[DFT-r2SCAN] In2GaAlO6 in R3: mean electron mass = 0.25 electron masses
[BLYP] rhombohedral SrIn2TiO6 in No. 155: mean electron mass = 0.61 electron masses
[PBE+D3] luzonite AlGa3As4 in No. 215: mean electron mass = 0.03 electron masses
[DFT-PBEsol] orthorhombic ThCdSe3 in No. 63: mean electron mass = 0.20 electron masses